DFT results

rev-vdW-DF2 run on Si(100)-(2×1), with one H on each dimer atom, band of the bend of BH bonded to B and Si (the higher in wavenumber of 2 such; one mode per cell) at the reacting site after the step Si-H* + B2H6 → Si-B2H5* + H2, 1.2 nm² cell (remark: not checked against measurements; the product may have lower forms) finished: integrated IR absorption intensity per cell, polarised along the surface normal = 9.9 km/mol
optB86b-vdW on r2SCAN geometries run on Mo2C (Pbcn, No. 60), Mn diffusing by the vacancy mechanism, replacing molybdenum, paired with a molybdenum vacancy, with a < c < b (remark: the same calculation in r2SCAN missed its lab check; a lower path may be missing) finished: activation energy of diffusion at a fixed vacancy concentration = 2.47 eV
rev-vdW-DF2 run on the reaction N2H4* → 2 NH2* on Ir(111) precovered with 3.1 acac per nm², 1.61 nm² cell, acac: acetylacetonate (remark: this method missed its lab check on clean surfaces' barriers; the layer rearranges into a lower form than its reference; the layer has a lower arrangement that the search missed; the search may have missed a lower arrangement of the layer) finished: reverse E_a relative to isolated adsorbed products = 0.35 eV
rev-vdW-DF2 run on α-cristobalite SiO2(101) with 4.9 single silanols per nm², band of the Hf-O stretch of O bonded to B and Hf (one mode per cell) at the reacting site after the step B-O-H* + HfCl4 → B-O-HfCl3* + HCl (earlier: BCl3 binds at O-H and loses Cl as HCl, then H2O replaces the grafted group's Cl with OH, releasing HCl (twice)), 1.6 nm² cell (remark: the product may have lower forms) finished: average length of the stretching bonds = 2.068 angstrom
LAK on r2SCAN geometries run on amorphous oxide of In and Ga in the atomic ratio 3:1, O atom (bonded to 2 In and 1 Ga; 3.23 Å from the defect) at interstitial H (charge -1; as H on metal; nearest metals In at 1.8 Å, In at 1.9 Å, Ga at 2.8 Å, In at 3.1 Å and In at 3.4 Å) (remark: such values missed their lab check; a learned potential made the glass; usually not the lowest form at this charge) finished: ¹⁷O quadrupolar coupling constant C_Q = 4.55 MHz
r²SCAN run on amorphous Ga-Zn oxide (Ga:Zn = 5:1), O atom (neighbours Ga at 1.87 Å (which has 5 O), Ga at 1.90 Å (3 O), Ga at 1.91 Å (3 O); 2.25 Å from the defect) at an O vacancy with one H 2.8 Å away (charge -1; as H on metal; the missing O was bonded to 3 Ga; the metals nearest to the vacant site are Ga at 1.5 Å, Ga at 1.6 Å, Ga at 2.3 Å, Ga at 2.9 Å and Ga at 3.1 Å) (remark: such values missed their lab check; a learned potential made the glass; metals trap two of the electrons) finished: ¹⁷O quadrupolar coupling constant C_Q = 3.94 MHz, η_Q = 0.11
PW6B95-D3(BJ)//ωB97X-D3(BJ) run on the reactant complex of the gas-phase protolysis Ir(EtCp)(CO)2 + HCOOH → Ir(HCOO)(CO)2 + EtCpH, singlet; EtCpH: 1-ethylcyclopentadiene (remark: not checked against measurements) finished: 298 K enthalpy referenced to the isolated reactants = -33.6 kJ mol⁻¹
r2SCAN+rVV10//rev-vdW-DF2 run on the reaction N2H4* → NH2NH* + H* on Rh(111) precovered with 1.9 (Cp) per nm², 1.57 nm² cell (remark: the same calculation in rev-vdW-DF2 missed its lab check on clean surfaces' barriers; the slab's lower magnetic state isn't used) finished: reaction barrier measured from the adsorbed reactant = 0.81 eV, reverse E_a relative to isolated adsorbed products = 1.34 eV
r2SCAN-D4//ωB97X-D3(BJ) run on gas-phase protolysis MoHCp(CO)3 + N2H4 → Mo(NH2NH)Cp(CO)3 + H2 (remark: the same calculation in ωB97M-V missed its lab check on transition metals' reaction enthalpies) finished: enthalpy of reaction at 298 K = 63.4 kJ mol⁻¹
r2SCAN+rVV10 run on bare WZ ZnO (10-10) surface, etch step SF4(g) → F (on 2 Zn) + SF3 (on 1 O) (SF4 breaking its S-F bond), 1.34 nm² supercell finished: E_HOMO − E_vac of the slab before reaction = -5.91 eV, position of the slab's lowest empty level prior to reaction, with the vacuum level set to zero = -4.68 eV, shift in the cell's outward dipole moment in the adsorbed-product state, referenced to the surface before the step = -0.34 e Å
r2SCAN+rVV10 on rescaled rev-vdW-DF2 geometries run on inward H diffusion at Ti(0001), H coverage 1.9 × 10¹⁴ cm⁻², on-surface → subsurface (to 2.15 Å depth), lowest-energy site for each (remark: the same calculation in rev-vdW-DF2 missed its lab check; magnetic, but relaxed without spin) finished: ZPE-uncorrected overall barrier = 1.03 eV
r2SCAN with a full core hole run on amorphous oxide of Ga and Zn in the atomic ratio 1:5, O atom (of a hydroxyl; neighbours Ga at 1.84 Å (which has 4 O), Zn at 2.03 Å (4 O); H at 0.987 Å; 0.99 Å from the defect) at interstitial H (charge +1; as a hydroxyl; nearest metals Zn at 2.3 Å, Zn at 2.4 Å, Zn at 2.4 Å, Ga at 2.6 Å and Zn at 3.1 Å) (remark: such values missed their lab check; a learned potential made the glass; includes a lasting rearrangement of the glass) finished: O K-edge XAS onset shift vs. the same atom in the defect-free structure = 1.84 eV, O K-edge XAS spectral centroid relative to that of the same atom in the absence of the defect = 1.36 eV